Computed values

## Cu$_{3}$Mn$_{2}$ [C2/m], (100)-oriented surface, film thickness 7.3 Å
PBEsol results
total magnetic moment per atom: 1.48 μ_B/atom

## tetragonal molybdenum dioxide, (100)-oriented surface, film thickness 9.3 Å
PBE results
remark: doubtful: the run may have ended in a false, metastable or unconverged electronic or spin state
total magnetic moment per atom: 0.29 μ_B/atom

## FeB4 [Pnnm], (010) surface, 7.9 Å film
r2SCAN+rVV10 results
total magnetic moment per atom: 0.12 μ_B/atom

## Cl$_{8}$CuMg$_{3}$ [P2/m]
LDA results
total magnetic moment per atom: 0.08 μ_B/atom

## Co$_{4}$Pd$_{3}$ [C2/m]
optB86b-vdW results
total magnetic moment per atom: 1.13 μ_B/atom

## MnBiInTe4 [R3m]
LDA results
total magnetic moment per atom: 0.66 μ_B/atom

## MgCoF4 [Cmmm], (010) surface, 13.2 Å film
PBEsol results
total magnetic moment per atom: 0.50 μ_B/atom

## AlCuMn$_{2}$ [Pmmm], (110)-oriented surface, film thickness 8.6 Å
PBEsol results
total magnetic moment per atom: 1.46 μ_B/atom